rev-vdW-DF2 run on reaction Mo((CH3)3CN)2Cl2(g) + SiH4(g) → Mo(s) + 2 CH3C(CH2)CH3(g) + SiCl2(g) + 3 H2(g) + N2(g) (remark: this method missed its lab check, putting depositions too far uphill) finished: reaction energy from total electronic energies = 2.74 eV, free energy of reaction, ΔGr, at 200 °C and a partial pressure of 1 bar for each gas = -1.20 eV, free energy of reaction, ΔGr, at 300 °C and a partial pressure of 1 bar for each gas = -1.91 eV, free energy of reaction, ΔGr, at 400 °C and a partial pressure of 1 bar for each gas = -2.63 eV
HSE run on monoclinic HfO2, W(Hf)-Sn(Hf) pair, charge +1, spin 1/2, about C1 symmetry, nucleus: Hf with 7 O at 2.04 to 2.29 Å, 3.42 Å from the atom with the most spin finished: Voronoi atomic spin population ρ = 0.005 electrons, d-projected spin magnetization within the atom's PAW sphere = 0.004 electrons
r²SCAN run on rhombohedral perovskite LaAlO3, Br(i) diffusion, path: the lowest for long-range travel, charge +1 (remark: an unconfirmed saddle; not checked against measurements) finished: Em = 1.57 eV
LC-ωPBE-D3(BJ)/SMD//B3LYP-D4 run on reaction NH2OH + Si(OH)(GeH3)3 → Si(OH)(GeH3)2(ONH2) + GeH4 in aqueous solution, undissociated molecules at 1 mol/L in pure water, no explicit solvent (remark: checked against only a few measurements) finished: Gibbs free energy of reaction at 25 °C = -66.6 kJ mol⁻¹
HSE06 on r2SCAN geometries run on low-density amorphous structure of InGaZnO4 at 5.24 grams per cubic centimetre, O atom (bonded to 1 In and 2 Ga; 3.01 Å from the defect) at an O vacancy holding one H (charge -1; as H on metal; the missing O was bonded to 2 In and 1 Zn; nearest metals In at 1.5 Å, In at 1.8 Å, Zn at 2.1 Å, Ga at 3.3 Å and Zn at 3.5 Å) (remark: such values missed their lab check; a learned potential made the glass; it may ionize in a larger cell; metals trap two of the electrons, and in HSE06 such forms are almost never as stable as charge +1) finished: ¹⁷O C_Q = 4.91 MHz
HSE run on 4H-SiC, S(C)-B(C) pair, in its lowest form at each charge (remark: not checked against measurements) finished: relaxation volume of the defect with charge -1, electron chemical potential at the VBM = 16.0 Å^3, relaxation volume in charge state -1 with the Fermi level at the conduction band minimum = 15.6 Å^3, dΔE_f/dε for (001) in-plane biaxial strain (positive in tension), q = -1, εF = 0 at the VBM = -416 meV/%, strain derivative of the defect formation energy for uniaxial stress along [100] (tensile strain positive), charge state -1, EF at the VBM, minimum over defect orientations = -179 meV/%, maximum strain derivative of the defect formation energy over orientations, uniaxial tension along [100], charge state -1, Fermi level at the VBM = -137 meV/%
HSE06 (relaxed in HSE06) + transition-state theory with r2SCAN prefactors run on interstitial hydrogen in amorphous indium zinc oxide (In:Zn = 2:1), mean over sites (remark: a learned potential made the glass; not checked against measurements; leaves out hops that are too fast for the theory, which lowers the mean) finished: log₁₀ Γ (Γ in s⁻¹), minimum-barrier O-to-O proton hop, charge +1, T = 400 °C = 8.1
RPBE//r2SCAN+rVV10 run on amorphous ZrF4, reaction ZrI2* + F* + SiI4(g) → ZrI3* + SiFI3(g) at a top Zr atom (originally bonded to 6 F), 1.39 nm² cell (remark: not checked against measurements; one site of one small amorphous model) finished: energy change on ligand uptake = 1.68 eV
rev-vdW-DF2 on r2SCAN+rVV10 geometries run on amorphous MgAl2O4, one N2 molecule, at one cell's lowest site, centred 2.23 Å from the nearest atom of the undisturbed glass, closest contact N to O 2.39 Å (remark: not checked against measurements; a learned potential made the glass; bonds of the glass change) finished: binding energy of the dissolved species in the host (free gas as zero, negative if bound) = 2.01 eV
LAK on r2SCAN geometries run on Cd-doped SiGe (F-43m, 3.7×10²⁰ cm⁻³, 1.56% of Si sites substituted), ordered alloy, periodic array of neutral dopants, at the undoped r2SCAN lattice, no spin-orbit coupling (remark: not checked against measurements; its carriers are neither clearly free nor bound) finished: CBM-referenced L-valley energy of the dopant-free host = 0.451 eV, shift of the L-point conduction band valley relative to EC after doping = -0.007 eV
HSE run on low quartz (SiO2), C(O)-C(O) pair, in its lowest form at each charge (remark: not checked against measurements) finished: charge-state transition level (0/-1) referenced to the VBM = 5.86 eV
ωB97M-V//ωB97X-D3(BJ) run on gaseous Pd(OH)(Me-amd), name: (N,N'-dimethylacetamidinato)(hydroxo)palladium finished: energy of the optimised cation relative to the vertically ionised molecule = -0.39 eV, negative-ion energy change on relaxing from the neutral's geometry = -0.80 eV
r2SCAN+rVV10//rev-vdW-DF2 run on NH3* + O* → NH2* + OH* on ScSi(010) (axes c < a < b) with mixed Sc/Si termination (remark: not checked against measurements) finished: ΔEr (each adsorbed species calculated separately) = -0.70 eV
r2SCAN+rVV10//rev-vdW-DF2 run on decomposition of adsorbed Ir(acac)3 to adsorbed Ir(acac)2 and adsorbed acetylacetonate on the iridium (211) surface precovered with 2.2 boron atoms per square nanometer, 1.82 nm² cell, acac: acetylacetonate (remark: the same calculation in rev-vdW-DF2 missed its lab check on clean surfaces' barriers; DFT didn't follow the whole path) finished: forward activation barrier from the adsorbed reactant = 0.77 eV, apparent activation energy relative to the gas-phase reactant = -2.95 eV
LDA on PBEsol geometries run on NiSi2 [Fm-3m, No. 225], Cl randomly substituted for Si, 12.1 per 100 lattice sites, or 18% of the Si sites (remark: the lattice partly rebuilt itself on relaxing; a cell changed shape, which a film might not allow) finished: Fermi-level DOS per atom = 0.31 states/(eV atom)
rev-vdW-DF2 run on H-terminated Ge(100)-(2×1) (one H per dimer atom), band of the skeletal bend at N bonded to two C and Ge (mixed with the motion of the slab's own bonds; skeletal bend at Ge bonded to three Ge and N; the lower in wavenumber of 2 such; one mode per cell) at the reacting site after the step Ge-H* + Hf(NEtMe)4 → Ge-NEtMe* + HfH(NEtMe)3, 1.3 nm² cell (remark: the product may have lower forms) finished: harm. freq. = 301 cm⁻¹